Calculations on orthorhombic Co3Pt2Ga8 (Cmmm, No. 65) with r2SCAN meta-GGA yield a modulus of elasticity in shear of 55 GPa and a modulus of elasticity in tension of 145 GPa.
Calculations on orthorhombic Sc5SbSe4 (Immm, No. 71) with r²SCAN+rVV10 yield a modulus of elasticity in shear of 46 GPa and a modulus of elasticity in tension of 117 GPa.
With r2SCAN meta-GGA, we obtain for orthorhombic Zr4C3O (Cmmm, No. 65) a modulus of elasticity in shear of 164 GPa and a modulus of elasticity in tension of 396 GPa.
Calculations on orthorhombic BaLaCuS3 (Pnma, No. 62) with r²SCAN+rVV10 yield a modulus of elasticity in shear of 37 GPa and a modulus of elasticity in tension of 94 GPa.
With r²SCAN+rVV10, we obtain for orthorhombic ordered CdTe0.75S0.25 (Pmm2, No. 25) a modulus of elasticity in shear of 14 GPa and a modulus of elasticity in tension of 38 GPa.
Calculations on hexagonal Sc3Tl (P6_3/mmc, No. 194) with r2SCAN meta-GGA yield a modulus of elasticity in shear of 38 GPa and a modulus of elasticity in tension of 97 GPa.
Calculations on tetragonal ditungsten boride (I4/mcm, No. 140) with r2SCAN meta-GGA yield a modulus of elasticity in shear of 171 GPa and a modulus of elasticity in tension of 442 GPa.
With r²SCAN+rVV10, we obtain for monoclinic Sc4N (C2/c, No. 15) a modulus of elasticity in shear of 39 GPa and a modulus of elasticity in tension of 101 GPa.
With r2SCAN meta-GGA, we obtain for Mn2Pd4InSb (R-3m) a modulus of elasticity in shear of 29 GPa and a modulus of elasticity in tension of 82 GPa.
Calculations on rhombohedral ordered LiBr0.2Cl0.8 (R-3m, No. 166) with r2SCAN meta-GGA yield a modulus of elasticity in shear of 22 GPa and a modulus of elasticity in tension of 55 GPa.
With r2SCAN meta-GGA, we obtain for Ni4Ta2O9 (P-3c1) a modulus of elasticity in shear of 75 GPa and a modulus of elasticity in tension of 200 GPa.
With r²SCAN+rVV10, we obtain for tetragonal Sc8Te (I4/mmm, No. 139) a modulus of elasticity in shear of 25 GPa and a modulus of elasticity in tension of 66 GPa.
With r2SCAN meta-GGA, we obtain for Cd2SnSiN4 (Pmn21) a modulus of elasticity in shear of 65 GPa and a modulus of elasticity in tension of 172 GPa.
Calculations on triclinic Pr3Re2O9 (P-1, No. 2) with r2SCAN meta-GGA yield a modulus of elasticity in shear of 68 GPa and a modulus of elasticity in tension of 176 GPa.
With r2SCAN meta-GGA, we obtain for AgInAl4Se8 (C2) a modulus of elasticity in shear of 20 GPa and a modulus of elasticity in tension of 52 GPa.
Calculations on cubic Sr3InO (Pm-3m, No. 221) with r2SCAN meta-GGA yield a modulus of elasticity in shear of 27 GPa and a modulus of elasticity in tension of 68 GPa.
With r²SCAN+rVV10, we obtain for Sn7TeI12 (R-3) a modulus of elasticity in shear of 9 GPa and a modulus of elasticity in tension of 23 GPa.
Calculations on YZnSn (P63/mmc) with r2SCAN meta-GGA yield a modulus of elasticity in shear of 49 GPa and a modulus of elasticity in tension of 120 GPa.
Calculations on triclinic AgMnF6 (P-1, No. 2) with r²SCAN+U yield a modulus of elasticity in shear of 18 GPa and a modulus of elasticity in tension of 45 GPa.
With r²SCAN+rVV10, we obtain for Cs3ZnBr5 (I4/mcm) a modulus of elasticity in shear of 8 GPa and a modulus of elasticity in tension of 21 GPa.
Calculations on rhombohedral Sc8Ti9RhB36 (R-3m, No. 166) with DFT (PBEsol) yield a modulus of elasticity in shear of 232 GPa and a modulus of elasticity in tension of 523 GPa.
Calculations on Ba24NiSn7O40 (I-4) with r2SCAN meta-GGA yield a modulus of elasticity in shear of 29 GPa and a modulus of elasticity in tension of 72 GPa.
With r2SCAN meta-GGA, we obtain for tetragonal MoGeSi (I4mm, No. 107) a modulus of elasticity in shear of 173 GPa and a modulus of elasticity in tension of 401 GPa.
Calculations on orthorhombic CeFeCo (Imma, No. 74) with r2SCAN meta-GGA yield a modulus of elasticity in shear of 22 GPa and a modulus of elasticity in tension of 62 GPa.